DFT results

crystal, space group, method, formation energy from the elements [eV atom⁻¹]
CsRbGeF6, P312, HSE06, -2.84